With PET-OMAD-S (machine-learned potential), we obtain for TiTaSi4 [F222] a formation energy from the elements of -0.6 eV per atom.

With DFT-LDA, we obtain for Rh2CoNiAl4 [P4/mmm] (remark: doubtful: it includes the strain energy of another functional's geometry) a formation energy from the elements of -0.9 eV per atom.

Calculations on CaZrO3 [Imma] with GGA-PBE yield a formation energy from the elements of -3.3 eV per atom. Experimentally, CaZrO3 (Pnma) has a formation enthalpy of -1765.2 kJ/mol (298 K).

Calculations on ZrTa [Cmmm] with r2SCAN+D3(BJ)-ATM+SOC yield a formation energy from the elements of 0.2 eV per atom.

Calculations on SnGe2SiO8 [Pmmm] with SevenNet-l3i5 (machine-learned potential) yield a formation energy from the elements of -1.8 eV per atom.

Calculations on PbZnSeTe [R3m] with PBE+D3(BJ) yield a formation energy from the elements of -0.2 eV per atom.

With r2SCAN+rVV10, we obtain for Lu2Zr2O7 pyrochlore a formation energy from the elements of -3.8 eV per atom.

With PBE+D3(BJ), we obtain for BaPb3 [R-3m] (remark: doubtful: it includes the strain energy of another functional's geometry) a formation energy from the elements of -0.4 eV per atom. In experiments on it, the formation enthalpy is -176 kJ/mol.